First-principles data

With r²SCAN+rVV10, we obtain for a free-standing (011) film of 8 cation layers cut from monoclinic (P21/c) HfO2 (at +3% biaxial strain, bare) (remark: not checked against measurements) an ECN of cation layer 1 from each surface, averaged over the two sides of 5.0, an ECN of cation layer 2 from each surface, averaged over the two sides of 6.3, an ECN of cation layer 3 from each surface, averaged over the two sides of 6.5 and an ECN of cation layer 4 from each surface, averaged over the two sides of 6.6.
With HSE06 ΔSCF on r²SCAN+rVV10 geometries, we obtain for a surface Zn atom (bonded to 3 O, and to O of the adsorbate; 1.6 Å below the adsorbate-free surface's top heavy atom) beside intact adsorbed MeOH on bare a-InGaZnO<sub>4</sub> (adsorbed at an areal density of 0.86/nm²) (remark: its lab check passed, but had no case like this; one small patch, and a learned potential made the glass; its calibration, in a metal, may not carry over) a Zn 2p3/2 binding energy (referenced to the vacuum level of the adsorbate-free surface, calibrated to one measured line) of 1027.64 eV.
Calculations on an O atom (bonded to 1 In, 1 Ga and 1 Zn; 3.65 Å from the defect) at an O vacancy (charge 0; the missing O was bonded to 2 In and 2 Zn; nearest metals In at 1.7 Å, In at 2.2 Å, Zn at 2.2 Å, Zn at 2.6 Å and In at 3.4 Å) in amorphous In-Ga-Zn oxide (In:Ga:Zn = 4:2:3) with LAK on r²SCAN geometries (remark: such values missed their lab check; a learned potential made the glass) yield a C_Q(¹⁷O) of 3.71 MHz.
With PBEsol on rescaled r²SCAN geometries, we obtain for a free-standing 0.37 nm thick (111) film of cubic TiN (titanium(III) nitride) (space group Fm-3m) (3-atomic-layer slab with two Ti-terminated surfaces) a maximum atomic magnetic moment of 0.42 Bohr magnetons, a minimum atomic magnetic moment m<sub>min</sub> (negative when opposite to the largest moment) of -0.42 Bohr magnetons and a net total of the atom-resolved magnetic moments (3-atom cell) of 0.00 Bohr magnetons.
Calculations on Cl-doped amorphous In-Zn-O (one Cl_O, In:Zn = 1:1) (for E<sub>F</sub> at the conduction band minimum and ½Cl<sub>2</sub> and ½O<sub>2</sub> reservoirs, at the oxygen site formerly bound to indium at 2.08, 2.12 and 2.15 Å) with HISS (remark: a learned potential made the glass; not checked against measurements; one site in one model; may include the glass's own relaxation; includes a lasting rearrangement of the glass) yield an E^f (q = +1) of 1.75 eV.
Calculations on Si-doped Cu(111) (one substitutional dopant, site 4.1 Å below the surface) with rev-vdW-DF2 yield a height of the silicon atom over the uppermost atoms of the pristine surface of -4.16 Å, an off-site relaxation distance of silicon of 0.01 Å, a nearest-neighbor Si–Cu distance of 2.54 Å, a Bader effective charge of Si of 0.14 e and a largest host-lattice atomic displacement u<sub>max</sub> of 0.03 Å.
With r²SCAN ΔSCF on r²SCAN+rVV10 geometries, we obtain for an O atom (in C8H20HfO4; bonded to C and Hf, and to Si of the surface) of reacted Hf(OEt)4 (split into C6H15HfO3 (on O) and C2H5O (on Si)) on am-SiO<sub>2</sub> with a surface OH concentration of 4.1 per nm² (adsorbed at an areal density of 0.34/nm²) (remark: not checked against measurements; one small patch, and a learned potential made the glass; the surface is metastable, as it has a lower form; other products may be lower) a core-level O 1s binding-energy shift (relative to O bonded to C and Hf in gaseous Hf(OEt)4) of 1.76 eV, an initial-state part of the O 1s shift (relative to O bonded to C and Hf in gaseous Hf(OEt)4) of 2.03 eV and a final-state (screening) part of the O 1s shift (relative to O bonded to C and Hf in gaseous Hf(OEt)4) of -0.27 eV.
Calculations on diffusion of the interstitial O along the Σ3 (112)[1-10] symmetric tilt grain boundary in CsCl-type NiAl with DFT-r2SCAN (remark: not checked against measurements) yield an E<sub>seg</sub> relative to the same defect in bulk NiAl (negative = bound) of -1.06 eV.